Computed values

According to PBEsol on HSE06 geometries, F_O–Mg_Si in low quartz (silicon(IV) oxide) (charge 0, spin 1/2, about C1 symmetry, nucleus: O with 2 Si at 1.60 to 1.62 Å, 2.56 Å from the atom with the most spin) (remark: HSE06, which gave the structure, may spread the hole too far) has an isotropic ¹⁷O hyperfine coupling a of -4.06 MHz, an axial ¹⁷O hyperfine coupling b (A∥ = a + 2b) of -8.28 MHz, a quadrupole coupling eQVzz/h of ¹⁷O of -4.60 MHz and a net spin on the atom (in its Voronoi cell) of 0.049 electrons.
According to r2SCAN on HSE06 geometries, Si_Hf–H_i in monoclinic hafnium(IV) oxide (charge 0, spin 1/2, about C1 symmetry, nucleus: O with 3 Hf at 2.06 to 2.16 Å, 2.85 Å from the atom with the most spin) (remark: this charge is never the stable one; in a test radical the isotropic part was over 25% off the all-electron value) has an isotropic ¹⁷O hyperfine coupling a of -21.8 MHz and an axial ¹⁷O hyperfine coupling b (A∥ = a + 2b) of -3.19 MHz.
According to PBEsol on HSE06 geometries, O_i in corundum (aluminum(III) oxide) (charge +2, spin 1, about C1 symmetry, nucleus: O with 4 Al at 1.88 to 2.02 Å, 3.48 Å from the atom with the most spin) (remark: a lower, rearranged state exists; the ground state is unsure) has an isotropic ¹⁷O hyperfine coupling a of -2.64 MHz, an axial ¹⁷O hyperfine coupling b (A∥ = a + 2b) of -2.71 MHz, a quadrupole coupling eQVzz/h of ¹⁷O of 2.25 MHz and a net spin on the atom (in its Voronoi cell) of 0.033 electrons.